First-principles data

triclinic ICl3 in P-1, #2 was studied in rVV10, where its theoretical band gap equals 1.22 eV.
Within TM, orthorhombic BaCa3S4 in Cmmm, #65 is found to have a theoretical band gap of 2.22 eV.
ZrS2 in P63mc (+3.6% uniaxial strain along [0001]) was studied in r²SCAN+D3(BJ), where its theoretical band gap equals 1.42 eV. Measurements on unstrained ZrS2 (P-3m1) find a band gap of 1.82 eV.
Within GLLB-SC, tetragonal SnSiS4 in I-4, #82 is found to have a theoretical band gap of 4.03 eV.
Within HISS+SOC, monoclinic Sc3Se2S2 in C2/m, #12 (+2% (001) biaxial strain) is found to have a theoretical band gap of 0.00 eV.
Within PBEsol, CaZnOS in P63mc is found to have a theoretical band gap of 2.75 eV. As measured, CaZnOS (P63mc) has a band gap of 3.7 eV (hexagonal).
Within GLLB-SC, BaCu2HfS4 in I222 (-2.4% uniaxial strain along [100]) is found to have a theoretical band gap of 3.13 eV.
Within HISS+SOC, tetragonal CdHgS2 in I-42d, #122 is found to have a theoretical band gap of 1.63 eV.